Computed values

formula	space group	case	theory	remark	result
Al2Ga3ScN6	P-4m2	neutral N-site vacancy (V_N) (site 2 of 3), supercell size: 48 atoms	r2SCAN	-	mean outward relaxation of the nearest neighbours around the defect -0.026 Å; largest displacement magnitude among host-lattice atoms 0.079 Å
W6PdIr	Pm-3	-	LAK	-	D(E) averaged from about 0.4 eV below to about 0.4 eV above EF 0.882 states/eV per atom; enthalpy of mixing ΔH_mix from the Pm-3n end members W3Ir and W3Pd 4.045 meV atom⁻¹
Co2La2Mg	Immm	-	r²SCAN+rVV10	-	average volume per atom 21.6 Å^3/atom
CdBeGe2P4	I-4	Cu incorporated on the Cd sublattice (Cu_Cd), 1 in every 5 substituted	LDA	doubtful: it includes the strain energy of another functional's geometry	substitutional energy 0.19 eV
Co2Cr	Cmcm	(001) facet, 3.9 Å thick film	r2SCAN	doubtful	computed electronic band gap 0.00 eV
Co2Ge (dicobalt germanide)	Pnma	-	r2SCAN	-	D(E) averaged from about 0.4 eV below to about 0.4 eV above EF 0.771 states/eV per atom; spin polarization near EF -43.89 %; highest spin moment of any atom 1.177 Bohr magnetons
La4N2O	R-3m	(11-20) facet, 7.2 Å thick film	PBEsol	-	E_surf 1.04 J m-2
Ru3NbGe2	P4/mmm	(110) facet, 6.3 Å thick film	r2SCAN	-	work function φ 4.54 eV
Al4Pt3Sr2Ge	P-4m2	Ga incorporated on the Ge sublattice (Ga_Ge), 1 in every 4 substituted	r²SCAN+SOC	-	D(E) averaged from about 0.4 eV below to about 0.4 eV above EF 0.449 states/eV per atom
SnCuAgTe3	P2_1/m	-	HSE06	-	computed electronic band gap 0.00 eV
Ta2Ge	Pnma	-	PBEsol	-	D(E) averaged from about 0.4 eV below to about 0.4 eV above EF 0.381 states/eV per atom
TiV2C2	Immm	N substituting for C, 7.14% N	HSE06	-	D(E) averaged from about 0.4 eV below to about 0.4 eV above EF 0.282 states/eV per atom
RhKTe2	P-3m1	(10-10) facet, 10.6 Å thick film	PBEsol	-	ionization potential (IP) 3.88 eV
Ir2HfSc	I4/mmm	(100) facet, 6.6 Å thick film	r²SCAN+D3(BJ)	-	D(E) averaged from about 0.2 eV below to about 0.2 eV above EF 0.575 states/eV per atom
Zn2Ni3W	P4/mmm	(101) facet, 10.3 Å thick film	MS0	doubtful: it includes the strain energy of another functional's geometry	E_surf 2.45 J m-2
L12 CuPd3	-	(111) facet, 11.0 Å thick film	HSE06	-	work function φ 5.15 eV
TaAsTe	Immm	(100) facet, 7.1 Å thick film	vdW-DF-C09	doubtful: it includes the strain energy of another functional's geometry	E_surf 1.39 J m-2
Al2Ga2BAs5	R3m	(11-20) facet, 7.8 Å thick film	r²SCAN+rVV10	-	ionization potential (IP) 5.37 eV
Zn2Ni5As	I4/mmm	(100) facet, 7.2 Å thick film	HSE06	doubtful	D(E) averaged from about 0.2 eV below to about 0.2 eV above EF 0.407 states/eV per atom
Zn4SSe2Te	Amm2	-	r2SCAN	-	average volume per atom 23.3 Å^3/atom
AgSr2GeSi2	Fmmm	C incorporated on the Si sublattice (C_Si), 1 in every 8 substituted	r2SCAN	-	substitutional energy 2.49 eV
BiCu3Ba2O6	P4/mmm	(101) facet, 3.7 Å thick film	HSE06	-	D(E) averaged from about 0.2 eV below to about 0.2 eV above EF 0.591 states/eV per atom
Cd6Zn4SeSTe8	P1	-	PBE0	-	computed electronic band gap 2.29 eV
SnZnCs2Te4	I-42m	-	PBEsol	-	second-order elastic constant C13 7.41 GPa; second-order elastic constant C33 49.66 GPa; second-order elastic constant C44 7.46 GPa; Poisson's ratio νH in the Hill approximation 0.282; polycrystalline longitudinal sound velocity 2.328 km/s; transverse elastic wave velocity in the polycrystal 1.282 km/s